First-principles data

compound & symmetry & case & theory & remark & result \\
\hline
β-Si₃N₄(0001) surface terminated with 6.0 OH nm⁻² and 6.0 NH nm⁻² & - & reaction O-[C3H9Si]* + MoO2Cl2 → O-MoOCl2(O[C3H9Si])* at a full inhibitor layer of (dimethylamino)trimethylsilane (bound by SiMe3(NMe2) + H* → SiC3H9* + C2H7N; 2.0 per nm²), 1.50 nm² cell, gas at 10 Pa & transition-state theory on HSE06-D3(BJ)//r2SCAN+rVV10 & not checked against measurements; the slab has a lower form; with estimated vibrations & log10 of the rate constant of the reaction from the adsorbed state in s⁻¹ (400 °C) -7.6 \\
gas-phase ion-pair formation e⁻ + GeCl2(NCMe) → GeCl2⁻ + MeCN⁺ + e⁻ & - & NCMe: acetonitrile & r2SCAN-D4//ωB97X-D3(BJ) & not checked against measurements & thermochemical threshold energy at 0 K 10.64 eV \\
gas-phase dissociative electron attachment e⁻ + acnac → CH3C(O)CHC(CH3)NCH2⁻ + H & - & parent molecule: the neutral radical of the 4-methylamino-3-penten-2-onato ligand & B2GP-PLYP-D3(BJ)//ωB97X-D3(BJ) & not checked against measurements & thermochemical threshold energy at 0 K 1.03 eV \\
Σ39 (752)[-111] symmetric tilt grain boundary in fcc Ir & - & - & RPBE & not checked against measurements & work of separation 3.58 J/m² \\
the reaction CH2C* → CHC* + H* on N-terminated ε-TaN(10-11) & - & - & optB88-vdW//rev-vdW-DF2 & not checked against measurements & reaction energy (each species adsorbed separately) -0.41 eV \\
slab of Si(111) whose top-layer atoms are each capped with one H & - & etch step (*Si)GeH2F + HCl(g) → *SiH + GeH2ClF(g) (HCl breaking the last Ge-Si back bond), 1.15 nm² cell & r2SCAN+rVV10 & - & change in the cell's outward dipole (at the transition state, from the surface before the step) -0.06 e Å; Hirshfeld charge of the reacting Si atom (at the transition state) 0.05 e; Hirshfeld charge of the reacting Ge atom (at the transition state) 0.38 e; Hirshfeld charge of the reacting Cl atom (at the transition state) -0.21 e; Hirshfeld charge of the reacting H atom (at the transition state) -0.01 e; change in the cell's outward dipole (after the step, with any gaseous product gone, from the surface before the step) 0.12 e Å \\
breaking of the Si-O bond in SiF₃-OB(OH)₃⁻ (a model cluster for borosilicate glass) by HF₂⁻ in aqueous solution & - & 3 further explicit waters, etchant at 1 mol/L, associative path & ωB97M-V/SMD//B3LYP-D4 & this method missed its lab check; continuum solvation is poor at so high a charge & Gibbs energy barrier at 25 °C (largest rise from the reactants or any minimum reached first) 34.0 kJ/mol; log10 of the Eyring rate per bond in s⁻¹ (25 °C, 1 mol/L of etchant) 6.8; log10 of the second-order Eyring rate constant per bond in L mol⁻¹ s⁻¹ (25 °C, dilute limit) 6.8 \\
gas-phase dissociative ionization e⁻ + BMe2(OSiMe3) → BMe2⁺ + OSiMe3 + 2 e⁻ & - & - & ωB97M-V//ωB97X-D3(BJ) & not checked against measurements & thermochemical threshold energy at 0 K 12.33 eV \\
the gas-phase ligand exchange Pt(CH3)3Cp + SiH2Cl2 → Pt(CH3)2CpCl + SiH2ClCH3 & - & - & ωB97M-V//ωB97X-D3(BJ) & not checked against measurements; part of the path wasn't followed, so the barrier may be higher & activation enthalpy at 298 K (from separated reactants, singlet path) 165.3 kJ/mol \\
wurtzite Al₀.₆₇Sc₀.₃₃N co-doped with Ca (4.17% of cation sites) and Si (4.17% of cation sites) & - & stress-free, one quasi-random Al28Sc16Si2Ca2N48 cell & r2SCAN+rVV10 & - & mean Bader charge of Al 2.49 e; mean Bader charge of Sc 1.87 e; mean Bader charge of Si 3.12 e; mean Bader charge of Ca 1.42 e; mean Bader charge of N -2.27 e \\
gas-phase reaction ZnH(tBu) → ZnH + tBu & - & - & CCSD(T)//PBE0-D3(BJ) & the same calculation in ωB97M-V missed its lab check & bond dissociation enthalpy at 298 K 272.7 kJ/mol \\
Cu & Fm-3m & S trapped at a vacancy, vacancies in equilibrium, under 1 bar each of H2S and H2, if no compound forms & RPBE on rescaled r2SCAN geometries & not checked against measurements & log10 of the solubility in S atoms per host atom (100 °C) -16.2; log10 of the solubility in S atoms per host atom (400 °C) -9.6; log10 of the solubility in S atoms per host atom (800 °C) -6.4 \\
aqueous conversion of [VO2(C4H4O6)(H2O)]⁻ (trigonal bipyramidal, singlet, ligand bound by 1 alcohol O and 1 carboxyl O, protonated at alcohol O and carboxyl O) to [VO(C4H4O6)(OH)2]⁻ (trigonal bipyramidal, singlet, ligand bound by 1 alcohol O and 1 carboxyl O, protonated at alcohol O and carboxyl O) & - & balanced by liquid water; ligand, in any protonation state: L-tartrate & ωB97M-V/SMD//B3LYP-D4 with 12 explicit outer waters and a learned potential's vibrations & not checked against measurements; unsure by about 10 kJ/mol & standard Gibbs energy change at 25 °C 35.0 kJ/mol \\
HZO & No. 7 & copper dopant on a hafnium site (Cu_Hf), polar orthorhombic phase, Hf and Zr in alternate (001) planes, charge +2, spin 3/2, about C1 symmetry, nucleus: O with 2 Zr at 2.09 Å, 1 O at 2.19 Å and 1 Hf at 2.65 Å, 3.56 Å from the atom with the most spin & HSE & a lower, rearranged state exists & isotropic ¹⁷O hyperfine coupling a -14.8 MHz; axial ¹⁷O hyperfine coupling b (A∥ = a + 2b) -33.3 MHz; quadrupole coupling eQVzz/h of ¹⁷O -10.2 MHz; field-gradient asymmetry η 0.21; net spin on the atom (in its Voronoi cell) 0.632 electrons; net s spin on the atom (in its PAW sphere) 0.010 electrons \\
platinum silicide & No. 62 & fluorine at an interstitial site (Fᵢ) & RPBE + defect scattering theory & not checked against measurements; the crystal distorts easily, so it may depend on the cell; a host atom left its site as it relaxed & residual resistivity in the dilute limit (averaged over directions) 29.0 μΩ cm per at.% \\
a-Ga-Zn-O (cation ratio Ga:Zn = 5:1) & - & Ga atom (bonded to 5 O; 3.51 Å from the defect) at an O vacancy holding one H (charge +1; as H on metal; the missing O was bonded to 3 Ga; nearest metals Ga at 1.8 Å, Ga at 2.2 Å, Ga at 2.4 Å, Ga at 3.3 Å and Ga at 3.5 Å) & HSE06 on r2SCAN geometries & such values missed their lab check; a learned potential made the glass; the sign means little, as η is near 1 & quadrupole coupling C_Q of ⁷¹Ga -8.6 MHz \\
Ge–O bond cleavage in GeF₃-OGe(OH)₃ (a cluster model of GeO₂) by HCl in aqueous solution & - & 3 further explicit waters, etchant at 1 mol/L, its parts already together, associative path & PBE0-D3(BJ)/SMD//B3LYP-D4 & this method missed its lab check; no saddle was found, so a constrained structure stands in for it & Gibbs energy of the first transition state relative to the separated reactants (Ge-O forms, 25 °C) 10.6 kJ/mol \\
pristine NiAl (110) facet & - & O atom (bonded to C; one of 4 alike) of intact adsorbed Cr(CO)6, coverage 1.08 per nm² & r2SCAN ΔSCF on r2SCAN+rVV10 geometries & its lab check passed, but had no case like this; at best metastable, as a reacted form is lower; a charge-transfer final state, so the main line may lie higher & core-level O 1s binding energy (from the Fermi level, calibrated to one measured line) 533.09 eV \\
yttrium and titanium co-doped monoclinic Hf₀.₅Zr₀.₅O₂ (P21/c) on 12.5% and 6.25% of cation sites respectively, with 3.12% of O sites vacant for charge compensation & - & stress-free, one quasi-random Hf13Zr13Y4Ti2O62 cell & r2SCAN+rVV10 & - & monoclinic angle 99.2 degrees; volume per cation site 34.99 Å³ \\
an isolated pair of neutral N and Na atoms & - & lowest electronic state found, head-on collision, by centre-of-mass energy & scalar-relativistic Hartree-Fock & not checked against measurements & distance of closest approach (at 1 eV) 1.901 Å; distance of closest approach (at 3 eV) 1.587 Å; distance of closest approach (at 10 eV) 1.273 Å; distance of closest approach (at 30 eV) 0.920 Å; distance of closest approach (at 100 eV) 0.643 Å; distance of closest approach (at 300 eV) 0.453 Å \\
amorphous SiBCN with 8 at.% H (Si₂₈B₂₄N₅₄C₈H₁₀ model) & - & one CH4 molecule, at one cell's bottleneck, in a ring of 7 Si, 2 B and 9 N atoms, centred 1.58 Å from the nearest atom of the undisturbed glass, closest contact H to H 1.57 Å & rev-vdW-DF2 on r2SCAN+rVV10 geometries & not checked against measurements; the glass is a bond-switching model; for the intact gas, which may also react with the glass & barrier to permeation (highest point of the easiest path through the glass, relative to the free gas) 0.88 eV; barrier to diffusion (highest point of the easiest path through the glass, relative to the lowest site) 1.27 eV \\
bare tungsten(110) & - & full inhibitor layer of (dimethylamino)trimethylsilane (bound by SiMe3(NMe2) → SiC5H14N* + ½ H2), 1.48 nm² cell, 2.0 molecules per nm² & r2SCAN+rVV10 & - & diameter of the widest opening once the most weakly held molecule is removed 7.0 Å; fraction of the surface covered by the molecules' van der Waals spheres 0.84; diameter of the widest opening 1.4 Å; mean height of the molecules' top atoms above the surface 5.4 Å \\
H-transfer step from adsorbed Pt(CH₂CHCH₂) to the Pt(111) surface, Pt(CH₂CHCH₂)* → Pt(CH₂CHCH)* + H* & - & - & RPBE//rev-vdW-DF2 & this method puts whole depositions too far uphill & reaction energy (each species adsorbed separately) 0.58 eV \\
gaseous In(iPr)3 & - & name: triisopropylindium & PBE0-D3(BJ)//ωB97X-D3(BJ) & not checked against measurements & vertical ionization energy 7.55 eV; adiabatic ionization energy 6.75 eV; adiabatic electron affinity 0.52 eV; anion vertical detachment energy 1.13 eV \\
gas-phase dissociative ionization e⁻ + SiEtCl2 → SiEtCl⁺ + Cl + 2 e⁻ & - & - & ωB97M-V//ωB97X-D3(BJ) & not checked against measurements & thermochemical threshold energy at 0 K 11.66 eV \\
bare Ag(111) & - & ordered monolayer of the carboxylic acid C19H38O2 (R-COOH → RCOO* + ½ H2, R = octadecyl), 5.56 molecules per nm², 2 per cell & rev-vdW-DF2 & - & number of gauche bonds in the tails 0 per cell; mean number of bonds to the surface 2.5 per molecule; mean bond length from the molecule's O to the surface's Ag 2.32 Å \\
o-HfO₂ (Pca2₁, polar) & - & (101) film at -3% biaxial strain, single domain, axis 1 the long one and 3 along the polarization as counted from fluorite & GGA-PBEsol & not checked against measurements & elastic constant C11 444 GPa; elastic constant C22 387 GPa; elastic constant C33 394 GPa; elastic constant C23 142 GPa; elastic constant C13 142 GPa; elastic constant C12 198 GPa \\
reaction CN* → C* + N* on Ni-terminated δ-Ni2Si(100) (axes b < a < c) & - & - & rev-vdW-DF2 & not checked against measurements & reaction energy (each species adsorbed separately) 1.45 eV \\
dissociative electron attachment to gas-phase Ir(OH)₂ forming OH⁻ and Ir(OH) & - & - & CCSD(T)//ωB97X-D3(BJ) & not checked against measurements; a ground state's spin is unsure & thermochemical threshold energy at 0 K 2.23 eV \\
beta-silicon carbide & - & phosphorus dopant on a silicon site (P_Si), in its lowest form at each charge & DD-r2SCAN & not checked against measurements & relaxation volume (charge +1, Fermi level at the valence band top) -2.6 Å³; relaxation volume (charge +1, Fermi level at the conduction band bottom) -2.9 Å³; slope of the formation energy with tensile biaxial strain in the (001) plane (charge +1, Fermi level at the valence band top) 52 meV/%; slope of the formation energy with tensile strain under uniaxial stress along [110] (charge +1, Fermi level at the valence band top) 27 meV/% \\
α-cristobalite SiO₂(101) slab terminated with NH₂ at 4.9 groups/nm² & - & reaction NH2* + BuSH → SBu* + NH3 (BuSH = butanethiol), 1.63 nm² cell, gas at 10 Pa & transition-state theory on r2SCAN+rVV10 & this method missed its lab check on sticking probabilities; a higher saddle may lie on the way; the slab has a lower form; the surface is metastable, as it has a lower form & log10 of the net rate per site in s⁻¹, ignoring competing reactions (150 °C) -7.7; log10 of the net rate per site in s⁻¹, ignoring competing reactions (250 °C) -6.6; log10 of the net rate per site in s⁻¹, ignoring competing reactions (350 °C) -5.9; log10 of the net rate per site in s⁻¹, ignoring competing reactions (450 °C) -5.4 \\
a-InGaZnO (In:Ga:Zn = 2:1:2) & - & Zn atom (neighbours O at 1.89, 1.90 and 1.97 Å; nearest metal Ga at 2.89 Å; 2.1 Å from the defect) at an O vacancy (charge +1; the missing O was bonded to 1 In, 1 Ga and 1 Zn; nearest metals Ga at 1.9 Å, Zn at 2.1 Å, Zn at 2.6 Å, In at 3.0 Å and Ga at 3.7 Å) & LAK on r2SCAN geometries & not checked against measurements; a learned potential made the glass; the isotropic part lacks core polarization; this form is never the stable one in HSE06 & isotropic ⁶⁷Zn hyperfine coupling 94.0 MHz; principal ⁶⁷Zn hyperfine value (smallest in size) 83.0 MHz; principal ⁶⁷Zn hyperfine value (middle in size) 87.0 MHz; principal ⁶⁷Zn hyperfine value (largest in size) 113 MHz \\